- trigonal Mo$_{2}$S$_{2}$SeTe (P3m1): DFT-r2SCAN computed widest band gap in the vicinity of the Fermi level 0.489 eV, computed E$_{LUMO}$ − E$_{HOMO}$ 0.489 eV
- WNbSe3Te (P3m1), neutral W vacancy, 24-atom cell, from the pure elements: rev-vdW-DF2 E$_{form}$ 2.9 eV